Calculated properties

| Crystal | System | Functional | Remark | Resonant phonon-scattering frequency [THz] |
|---|---|---|---|---|
| 3C-CSi | C-site I, charge state +3 | PBEsol (partly with r²SCAN force constants) + T-matrix | not checked against measurements; the defect's scattering is probably a little low; a weak resonance can come from the cell's size; from a small supercell, whose images affect the defect strongly | 3.7 |